DFT results

| crystal | symmetry | case | method | theoretical band gap [eV] |
|---|---|---|---|---|
| GaB4As3PSb | P1, No. 1 | uniaxial [100] strain of -0.8% | PBEsol | 0.82 |
| Ba2ZnCdSn2 | C2/m | - | r2SCAN | 0.00 |
| BaSiF | R-3m, No. 166 | - | M06-SX | 0.38 |
| ordered CuS0.5Te0.5 | P-4m2, No. 115 | (100) in-plane biaxial strain of +1.6% | r2SCAN | 0.00 |